{"compound": "amorphous Ge22Sb18Se60", "method": "r2SCAN+rVV10", "remark": "a learned potential made the glass", "average Ge Born effective charge Z* [e]": 2.37, "average Sb Born effective charge Z* [e]": 2.75, "average Se Born effective charge Z* [e]": -1.69}
{"compound": "amorphous Hf50Si40Nb10 oxide", "method": "r2SCAN+rVV10", "remark": "a learned potential made the glass", "average Hf Born effective charge Z* [e]": 4.79, "average Nb Born effective charge Z* [e]": 5.50, "average O Born effective charge Z* [e]": -2.14, "average Si Born effective charge Z* [e]": 3.58}
{"compound": "amorphous La89Al11 oxide", "method": "r2SCAN+rVV10", "remark": "a learned potential made the glass", "average Al Born effective charge Z* [e]": 2.56, "average La Born effective charge Z* [e]": 4.05, "average O Born effective charge Z* [e]": -2.58}
{"compound": "amorphous As16Se78Te6", "method": "r2SCAN+rVV10", "remark": "a learned potential made the glass", "average As Born effective charge Z* [e]": 1.82, "average Se Born effective charge Z* [e]": -0.46, "average Te Born effective charge Z* [e]": 1.35}